tetragonal CsNdS4 (P4/nbm) was studied in r²SCAN+rVV10, where its valence-band separation Ev1 − Ev2 equals 0.70 eV.